At the RPBE on r2SCAN+rVV10 geometries level, one Sb atom on unsupported 1H-MoS2 monolayer with three S columns removed around a single ring (remark: the same calculation in r2SCAN+rVV10 missed its lab check) shows a binding energy (at its deepest site, against the free atom, positive if bound) of 3.66 eV, an energy relative to the free atom (at the transition state for passing through) of -1.43 eV, an energy relative to an adatom on the pristine sheet (at its deepest site) of -3.86 eV and an energy relative to an adatom on the pristine sheet (at the transition state for passing through) of -1.63 eV.
According to rev-vdW-DF2 on r2SCAN+rVV10 geometries, a single S atom interacting with a perfect free-standing monolayer of 1H-WS2 (remark: barely checked against measurements) has a binding energy (at its deepest site, against the free atom, positive if bound) of 1.98 eV.
According to rev-vdW-DF2 on r2SCAN+rVV10 geometries, one Bi atom on free-standing pristine monolayer 1T-PtS2 (remark: the same calculation in r2SCAN+rVV10 missed its lab check; may not be converged) has a binding energy (at its deepest site, against the free atom, positive if bound) of 0.97 eV and an energy relative to the free atom (at the transition state for passing through) of 1.67 eV.
According to r2SCAN+rVV10, the system of one O atom and an unsupported graphene layer with one vacant C site (remark: barely checked against measurements) has a binding energy (at its deepest site, against the free atom, positive if bound) of 7.58 eV, an energy relative to ½ O2 (at its deepest site) of -4.77 eV and an energy relative to an adatom on the pristine sheet (at its deepest site) of -5.78 eV.
According to r2SCAN+rVV10, one Li atom on suspended single-layer 1T-SnS2 with a closest-spaced pair of V_S, one per face (remark: this method missed its lab check) has a binding energy (at its deepest site, against the free atom, positive if bound) of 2.83 eV, an energy relative to the free atom (at the transition state for passing through) of -1.52 eV, an energy relative to bulk Li (at its deepest site) of -1.21 eV, an energy relative to bulk Li (at the transition state for passing through) of 0.10 eV, an energy relative to an adatom on the pristine sheet (at its deepest site) of -0.07 eV and an energy relative to an adatom on the pristine sheet (at the transition state for passing through) of 1.24 eV.
At the RPBE on r2SCAN+rVV10 geometries level, one Co atom on free-standing monolayer 1H-WS2 with O in place of one S of the upper face (remark: the same calculation in r2SCAN+rVV10 missed its lab check) shows a binding energy (at its deepest site, against the free atom, positive if bound) of 1.69 eV, an energy relative to the free atom (at the transition state for passing through) of 2.34 eV, an energy relative to an adatom on the pristine sheet (at its deepest site) of 0.01 eV and an energy relative to an adatom on the pristine sheet (at the transition state for passing through) of 4.05 eV.
According to HSE06+rVV10 on r2SCAN+rVV10 geometries, a lone Sc atom on a free-standing graphene membrane with a divacancy, 4 of its perimeter carbon atoms being replaced by N (remark: the same calculation in r2SCAN+rVV10 missed its lab check) has a binding energy (at its deepest site, against the free atom, positive if bound) of 8.30 eV, an energy relative to the free atom (at the transition state for passing through) of -7.34 eV, an energy relative to an adatom on the pristine sheet (at its deepest site) of -7.10 eV and an energy relative to an adatom on the pristine sheet (at the transition state for passing through) of -6.15 eV.
According to HSE06+rVV10 on r2SCAN+rVV10 geometries, lone potassium adatom on suspended monolayer graphene with a carbon monovacancy (remark: the same calculation in r2SCAN+rVV10 missed its lab check) has a binding energy (at its deepest site, against the free atom, positive if bound) of 2.54 eV, an energy relative to the free atom (at the transition state for passing through) of 6.49 eV, an energy relative to an adatom on the pristine sheet (at its deepest site) of -1.20 eV and an energy relative to an adatom on the pristine sheet (at the transition state for passing through) of 7.83 eV.
According to r2SCAN+rVV10, isolated K atom on substrate-free 1H-MoSe2 single layer with two side-by-side through-thickness Se divacancies (remark: this method missed its lab check) has a binding energy (at its deepest site, against the free atom, positive if bound) of 3.08 eV, an energy relative to the free atom (at the transition state for passing through) of -1.29 eV, an energy relative to bulk K (at its deepest site) of -2.15 eV, an energy relative to bulk K (at the transition state for passing through) of -0.37 eV, an energy relative to an adatom on the pristine sheet (at its deepest site) of -1.46 eV and an energy relative to an adatom on the pristine sheet (at the transition state for passing through) of 0.32 eV.
According to DFT (r2SCAN), the Mg_Cu–S_Cu defect pair in Cu (space group No. 225) (3.48 Å pair in a 108-site cell, parent sites 3.57 Å apart, 4 host atoms common to both first shells) (remark: this method missed its lab check on indium's pairs in Cu and Ag) has a binding energy (positive if they attract) of -0.030 eV.
At the HSE06-D3(BJ) on r2SCAN+rVV10 geometries level, a single S atom on freestanding graphene with a pore formed by removing one C₆ ring and replacing the 6 edge atoms with O (remark: barely checked against measurements) shows a binding energy (at its deepest site, against the free atom, positive if bound) of 1.84 eV.
According to RPBE on rescaled r2SCAN geometries, the Mo-H pair (Mo on Al's site and interstitial H) in Al (space group Fm-3m) (108-site supercell, 1.75 Å apart, sharing 4 host neighbours, H beside 5 Al) (remark: not checked against measurements; takes r2SCAN's k-mesh correction, which is too large for this functional) has a binding energy (positive if they attract) of 0.172 eV.
At the RPBE on r2SCAN+rVV10 geometries level, K (single atom) / free-standing pristine 1L GaSe (remark: the same calculation in r2SCAN+rVV10 missed its lab check) shows a binding energy (at its deepest site, against the free atom, positive if bound) of 0.80 eV and an energy relative to the free atom (at the transition state for passing through) of 2.47 eV.
At the rev-vdW-DF2 on r2SCAN+rVV10 geometries level, one Fe atom on freestanding single-layer graphene hosting a DV(555-777) defect (remark: the same calculation in r2SCAN+rVV10 missed its lab check) shows a binding energy (at its deepest site, against the free atom, positive if bound) of 1.99 eV, an energy relative to the free atom (at the transition state for passing through) of -0.29 eV, an energy relative to an adatom on the pristine sheet (at its deepest site) of -1.45 eV and an energy relative to an adatom on the pristine sheet (at the transition state for passing through) of 0.25 eV.
At the r2SCAN+rVV10 level, one Au atom on free-standing pristine monolayer h-BN, at 6% biaxial tension (remark: this method missed its lab check) shows a binding energy (at its deepest site, against the free atom, positive if bound) of 0.67 eV, an energy relative to the free atom (at the transition state for passing through) of 4.94 eV, an energy relative to bulk Au (at its deepest site) of 3.15 eV and an energy relative to bulk Au (at the transition state for passing through) of 8.75 eV.
At the PBEsol on rescaled r2SCAN geometries level, the substitutional-interstitial Ti-N pair (Ti on the Ir site) in Ir (space group No. 225) (pair at 1.87 Å in a cell of 108 lattice sites, no bridging host atoms, 3 Ir in the first shell of N) (remark: not checked against measurements) shows a binding energy (positive if they attract) of 0.340 eV.
At the rev-vdW-DF2 on r2SCAN+rVV10 geometries level, Mg (single atom) / free-standing pristine 1L GaSe (remark: the same calculation in r2SCAN+rVV10 missed its lab check) shows a binding energy (at its deepest site, against the free atom, positive if bound) of 0.28 eV and an energy relative to the free atom (at the transition state for passing through) of 1.51 eV.
According to rev-vdW-DF2 on r2SCAN+rVV10 geometries, lone Cs atom on a substrate-free pristine 1T-PtSe2 single layer (remark: the same calculation in r2SCAN+rVV10 missed its lab check) has a binding energy (at its deepest site, against the free atom, positive if bound) of 1.95 eV.
At the rev-vdW-DF2 on r2SCAN+rVV10 geometries level, Zr adatom on free-standing single-layer hexagonal BN with a four-atom vacancy (one N plus its three nearest neighbours) and 6 O-substituted rim atoms (remark: the same calculation in r2SCAN+rVV10 missed its lab check) shows a binding energy (at its deepest site, against the free atom, positive if bound) of 1.89 eV and an energy relative to an adatom on the pristine sheet (at its deepest site) of -0.80 eV.
At the rev-vdW-DF2 on r2SCAN+rVV10 geometries level, one Fe atom on free-standing pristine monolayer 1T-SnS2 (remark: the same calculation in r2SCAN+rVV10 missed its lab check) shows a binding energy (at its deepest site, against the free atom, positive if bound) of 3.88 eV and an energy relative to the free atom (at the transition state for passing through) of -2.07 eV.
According to RPBE on r2SCAN+rVV10 geometries, lone rhenium adatom on suspended monolayer graphene with a carbon monovacancy (remark: the same calculation in r2SCAN+rVV10 missed its lab check; a second code binds it more weakly) has a binding energy (at its deepest site, against the free atom, positive if bound) of 7.39 eV and an energy relative to the free atom (at the transition state for passing through) of -3.57 eV.
At the rev-vdW-DF2 on r2SCAN+rVV10 geometries level, one V atom on a free-standing graphene membrane from which one C atom has been removed (remark: the same calculation in r2SCAN+rVV10 missed its lab check) shows a binding energy (at its deepest site, against the free atom, positive if bound) of 7.47 eV, an energy relative to the free atom (at the transition state for passing through) of -4.33 eV, an energy relative to an adatom on the pristine sheet (at its deepest site) of -6.21 eV and an energy relative to an adatom on the pristine sheet (at the transition state for passing through) of -3.07 eV.
At the RPBE on r2SCAN+rVV10 geometries level, one Ni atom on free-standing pristine monolayer 1H-WSe2, at 4% biaxial tension (remark: the same calculation in r2SCAN+rVV10 missed its lab check) shows a binding energy (at its deepest site, against the free atom, positive if bound) of 2.49 eV and an energy relative to the free atom (at the transition state for passing through) of -1.58 eV.
According to DFT (r2SCAN), the Ti-Ti pair (Ti on Mo's site) in Mo (space group Im-3m) (108-site supercell) (remark: this method missed its lab check on indium's pairs in Cu and Ag) has a binding energy (of the most stable configuration found, positive if they attract) of -0.029 eV.